First-principles data

α-Al$_{2}$O$_{3}$, $\mathrm{Rh_{i}}$, charge +2, spin 1/2, about Ci symmetry, nucleus: Al with 6 O at 1.82 to 1.99 Å, 3.73 Å from the atom with the most spin, mean of 2 alike; r²SCAN on HSE06 geometries (remark: the isotropic part lacks core polarization); isotropic component of the aluminum-27 hyperfine interaction 7.99 MHz; ²⁷Al anisotropic hyperfine constant b (A∥ = a + 2b) 1.15 MHz
a 3-atom In cluster on W(110), with half a layer of O in threefold hollows (2×1), unreacted with the surface; RPBE (remark: the same calculation in r2SCAN+rVV10 missed its lab check); energy of the heaped or upright form relative to the flat-lying form 0.52 eV
clean GaN(10-10) with adsorbed SiH$_{3}$(NiPr$_{2}$), coverage 1.01 per nm², reacted: split into SiC6H16N (on Ga and N) and H (on Ga), 1 Si-H bond opened; r²SCAN+rVV10 (remark: not checked against measurements; other products may be lower); reactive adsorption energy relative to the gas-phase molecule (negative = exothermic) -3.29 eV
layered hexagonal (held flat) AlN with Be on 8.33% of the cation sites and Si on 8.33% of the cation sites, stress-free, one quasi-random Al40Be4Si4N48 cell; r²SCAN+rVV10; average Bader charge per Al atom 2.53 e; average Bader charge per Be atom 1.75 e; average Bader charge per Si atom 3.17 e; average Bader charge per N atom -2.52 e
amorphous InZnO_x (In/Zn = 1/1), O atom (neighbours Zn at 2.02 Å (which has 5 O), Zn at 2.05 Å (5 O), In at 2.23 Å (5 O), In at 2.31 Å (6 O); 2.51 Å from the defect) at an O vacancy with one H 2.0 Å away (charge -1; as H on metal; the missing O was bonded to 3 In and 1 Zn; the metals nearest to the vacant site are Zn at 1.5 Å, In at 2.0 Å, In at 2.3 Å, In at 2.8 Å and In at 3.0 Å); LAK ΔSCF on r²SCAN geometries (remark: not checked against measurements; a learned potential made the glass; it may ionize in a larger cell; metals trap two of the electrons, and in HSE06 such forms are almost never as stable as charge +1; without the cell's charged background, about 0.2 eV higher per unit of positive charge); O 1s binding energy relative to the average for oxygen in the defect-free film -1.11 eV
bare RuO2(110), ordered monolayer of the phosphonic acid C8H19O3P (R-PO(OH)2 → RPO3H* + H*, R = octyl, H* on a surface anion), 3.4 molecules per nm², 2 per cell; rev-vdW-DF2 (remark: this kind of calculation missed its lab check; r2SCAN+rVV10's magnetism here may be an artefact; such tilts were far too large; without spin, though the layer may be magnetic); average tail tilt angle from the surface normal 54 degrees
amorphous indium gallium zinc oxide with an atomic ratio of In:Ga:Zn = 1:1:4, O atom (bonded to 1 Ga and 3 Zn; 2.97 Å from the defect) at interstitial H (charge -1; as a hydroxyl; nearest metals Zn at 2.5 Å, In at 2.6 Å, Zn at 2.9 Å, In at 2.9 Å and Zn at 3.4 Å); r2SCAN meta-GGA (remark: not checked against measurements; a learned potential made the glass; metals trap two of the electrons, and in HSE06 such forms are almost never as stable as charge +1; includes a lasting rearrangement of the glass; without the cell's charged background, about 0.2 eV higher per unit of positive charge; with the core hole its sign may differ); initial-state contribution to the O 1s binding energy shift from the average over O atoms in the defect-free film 0.61 eV; O 1s binding energy shift in the initial-state approximation, relative to the same atom without the defect 0.29 eV
baddeleyite (ZrO$_{2}$), $\mathrm{Si_{Zr}}$-$\mathrm{F_{O}}$ complex, charge 0, spin 1/2, on the O site with 4 Zr at a mean 2.21 Å, about C1 symmetry, nucleus: Zr with 7 O at 2.05 to 2.28 Å, 3.43 Å from the atom with the most spin; r²SCAN on HSE06 geometries (remark: this charge is never the stable one; the isotropic part lacks core polarization; in a test radical the isotropic part was over 25% off the all-electron value); Zr-91 spin-dipolar hyperfine constant A$_{dip}$ (A∥ = A$_{iso}$ + 2A_dip) -1.09 MHz
Si vacancy near the Al$_{2}$O$_{3}$/Si(001) interface, 3.0 Å into the Si from interface 2, the lower (001) face of Si against Al2O3, at a site bonded to 4 Si, Fermi level at the VBM of Si, against Si; HISS (remark: one site in one model; a broken-symmetry spin state; not checked against measurements); formation energy (q = 0) 4.64 eV
atomic H adsorbed on Al-terminated RuAl(100) precovered with 11.2 H per nm², 1.61 nm² cell; RPBE//rev-vdW-DF2 (remark: the same calculation in rev-vdW-DF2 missed its lab check on clean surfaces); ΔE$_{f}$ (vs. H$_{2}$(g)) -0.11 eV
N on Si's site near the interface of pseudomorphic Si0.75Ge0.25 on Si(001), 3.1 Å into the Si0.75Ge0.25 from interface 1, at a site bonded to 4 Si; r2SCAN meta-GGA (remark: one site in one model; the same calculation in HSE06 missed its lab check); effective correlation energy U_eff at charge state 0 0.54 eV
amorphous InGaO_x (In/Ga = 3/1), O atom (bonded to 2 In and 2 Ga; 2.28 Å from the defect) at an O vacancy (charge +2; the missing O was bonded to 3 In and 1 Ga; nearest metals In at 2.2 Å, Ga at 2.2 Å, In at 2.3 Å, In at 2.5 Å and In at 3.3 Å); LAK on r²SCAN geometries (remark: such values missed their lab check; a learned potential made the glass; the structure isn't a minimum in HSE06); ¹⁷O quadrupole coupling constant (C_Q) 2.08 MHz
H interstitial near the Al$_{2}$O$_{3}$/In$_{0.5}$Ga$_{0.5}$As(110) interface, 0.3 Å into the amorphous Al2O3 from interface 2, the lower (110) face of In0.5Ga0.5As against Al2O3, bonded to 1 As at charge +1, bonded to 1 As at charge -1; HSE06 hybrid DFT (remark: one site in one model; one charge is only metastable; this method missed its lab check; includes rebonding); vertical charge transition level above the In$_{0.5}$Ga$_{0.5}$As VBM (charge 0 → +1) 0.32 eV; reorganisation energy released in charge state +1 after vertical charge transition from 0 0.31 eV; ΔQ between the relaxed geometries of charge states +1 and 0 13.0 amu^½ Å
AlSb (space group F-43m), Mn on Al's site, charge -1, 5 unpaired electrons, no free-carrier scattering, 1e20 defects/cm³; r²SCAN + T-matrix and Boltzmann transport (remark: this method missed its lab check on dopants that give free carriers; the defect's scattering is probably a little low; leaves out scattering by the defect's spin or reorientation); lattice thermal conductivity κ$_{L}$ at 300 K for a boundary mean free path of 20 nm 4.75 W/(m·K); lattice thermal conductivity κ$_{L}$ at 300 K for a boundary mean free path of 100 nm 10.4 W/(m·K); lattice thermal conductivity κ$_{L}$ at 300 K for a boundary mean free path of 1000 nm 20.4 W/(m·K)
Ir(acac)(CO)$_{2}$(ads) → Ir(acac)(CO)(ads) + CO(ads) on Ir(211) at a precoverage of 2.2 B nm⁻², 1.82 nm² cell, acac: acetylacetonate; RPBE//rev-vdW-DF2 (remark: it binds differently on the clean surface); change in transition-state energy from the clean surface, with both energies relative to the gas 0.58 eV
Ru2Al3 (space group I4/mmm), Zr migration by the vacancy mechanism, on Al's site, paired with a vacancy of Al; r2SCAN meta-GGA (remark: not checked against measurements; a lower, disordered structure isn't counted; an upper bound; activation energies built on it missed their lab check); migration barrier within the (001) plane 1.52 eV; upper bound on the migration barrier for three-dimensional diffusion 3.92 eV; energy of the highest solute–vacancy exchange transition state above the lowest-energy solute–vacancy pair 0.77 eV
ferroelectric orthorhombic HfO$_{2}$, $\mathrm{La_{Hf}}$-$\mathrm{C_{O}}$ complex, charge 0, spin 1/2, on the O site with 4 Hf at a mean 2.18 Å, about C1 symmetry, nucleus: O with 3 Hf at 2.01 to 2.22 Å, 2.81 Å from the atom with the most spin; HSE06 hybrid DFT (remark: the electron may be partly the host's own); p contribution to the site's PAW-sphere spin magnetisation 0.017 electrons
AlN, $\mathrm{Zn_{Al}}$-$\mathrm{Mg_{Al}}$ complex, charge -1, spin 1/2, about Cs symmetry, nucleus: Mg with 4 N at 2.00 to 2.07 Å, part of the defect, 2.05 Å from the atom with the most spin; r²SCAN on HSE06 geometries (remark: the isotropic part lacks core polarization); isotropic hyperfine constant a(²⁵Mg) 3.53 MHz; axial component b of the ²⁵Mg hyperfine tensor (A$_{∥}$ = A$_{iso}$ + 2b) -0.83 MHz
bare wurtzite ZnO(10-10), ordered monolayer of the phosphonic acid C12H11O3P (R-PO(OH)2 → RPO3H* + H*, R = biphenyl-4-yl, H* on a surface anion), 2.98 molecules per nm², 1 per cell; rev-vdW-DF2 (remark: this kind of calculation missed its lab check; such tilts were far too large); polar angle of the tail axis measured from the substrate normal 44 degrees
adsorbed CH$_{3}$O on Mo(110) with preadsorbed N(CH$_{3}$)$_{2}$ at 4.5 per nm², 1.12 nm² cell; rev-vdW-DF2 (remark: this method missed its lab check on clean surfaces; the layer rearranges into a higher form than its reference, and a lower one may exist); formation energy referenced to gas-phase CH$_{4}$, H$_{2}$O and H$_{2}$ -0.08 eV; change in E$_{ads}$ with respect to the pristine surface (positive = less strongly bound) 0.46 eV
gas-phase reaction HfI$_{4}$ + CH$_{3}$CH$_{2}$OH → Hf(CH$_{3}$CH$_{2}$O)I$_{3}$ + HI; r²SCAN-D4//ωB97X-D3(BJ) (remark: the same calculation in ωB97M-V missed its lab check on activation energies); ΔH‡(298 K) relative to separated reactants on the singlet surface -8.9 kJ mol⁻¹
stibnite Sb$_{2}$S$_{3}$, $\mathrm{Ni_{i}}$, in the growth that favours it most, with chemical potentials relative to the elements of -0.58 eV for Ni; r²SCAN+rVV10 with HSE06 band edges (remark: a lower state may be missing; not checked against measurements); defect formation energy at the valence band maximum (q = +4) -0.90 eV; defect formation energy at the valence band maximum (q = +3) -0.97 eV; defect formation energy at the valence band maximum (q = +1) 0.02 eV; defect formation energy at the valence band maximum (q = 0) 0.96 eV; defect formation energy at the valence band maximum (q = -1) 2.53 eV; defect formation energy at the valence band maximum (q = -2) 3.53 eV
tungsten at the Σ27 (115)[1-10] symmetric tilt boundary in face-centered cubic copper, substituting on the most compressed Cu site, one solute atom per 1.00 nm²; r2SCAN meta-GGA (remark: this method missed its lab check); solute binding energy relative to a substitutional site in bulk Cu, negative if bound 0.25 eV
a shorted capacitor of polar (Pca21) Hf0.5Zr0.5O2 (001) between Nb(001) electrodes, 8 cation planes thick, ordered alloy, bcc Nb strained to fit the film, abrupt single-domain model, polarization counted from cubic fluorite; r²SCAN+rVV10 (remark: this method missed its lab check; includes any change in the interface's bonding); change in the interfacial barrier E$_{C}$ − E$_{F}$ on ferroelectric switching (P away from minus toward the electrode) 0.33 eV; effective charge-screening length l$_{eff}$ 0.029 Å